At the PBEsol level, Ru3Si4 [C2/m] shows a volume of 14.3 Å³/atom.
According to PBEsol, PtNp [Cmcm, orthorhombic] ((001) biaxial strain, ε = +2%) has a density of states within about 0.2 eV of the Fermi level of 3.926 states/eV per atom, a mean Fermi velocity of 0.994 10⁵ m/s, a spin polarisation near the Fermi level of 84.85 %, a largest spin moment on one atom of 3.397 μB and a mean in-plane stress, positive in tension of 1.700 GPa.
At the PBEsol level, HfPdCdAl [F-43m] shows a formation energy of -0.37 eV/atom.
At the HSE06 level, SnMg3Se2Te2 [R3m, rhombohedral] ((11-20) biaxial strain, ε = +1.2%) shows a computed band gap of 0.78 eV.
According to TM, MoTaCr2C4 [Cm, monoclinic] (remark: doubtful: it includes the strain energy of another functional's geometry) has an energy relative to the Pmm2 order with 44% unlike pairs of -4.549 meV/atom.
At the PBEsol level, NiMo4Cr [P3m1, trigonal] (remark: doubtful) shows a largest spin moment on one atom of 0.146 μB.
At the PBEsol level, Al3GaY3P7 [R3m, rhombohedral] shows a mean electron effective mass of 1.26 m_e.
According to HSE06, ordered Rb0.5K0.5CuC2 [P-4m2, tetragonal] (at 2 GPa) has a computed band gap of 3.06 eV.
According to BEEF-vdW, CuAg3Se2 [R32, rhombohedral] ((11-20) biaxial strain, ε = -1%) has a volume of 22.5 Å³/atom.
At the MACE-MPA-0 (machine-learned potential) level, PbZrMg2O6 [R3, rhombohedral] shows a bulk modulus of 140 GPa.
According to MACE-MPA-0 (machine-learned potential), Ta7Nb [Pmmm] has a bulk modulus of 196 GPa.
According to r2SCAN+D3(BJ), BiAsSe3 [R3m, rhombohedral] has a formation energy of -0.23 eV/atom.
At the HISS level, Mn4YLaSi4 [Cmmm, orthorhombic] (remark: doubtful) shows a volume of 19.0 Å³/atom.
According to HISS, C3S8 [P-1, triclinic] (at 1 GPa) has a computed band gap of 2.39 eV.
At the LDA level, AlSeCl [Pmmn, orthorhombic] (at 1.5 GPa) shows a computed band gap of 1.05 eV.
At the r2SCAN-L level, SrZnTi2N4 [P4mm] (remark: doubtful: the gap is so narrow that the bands may be inverted) shows a mean electron effective mass of 0.46 m_e.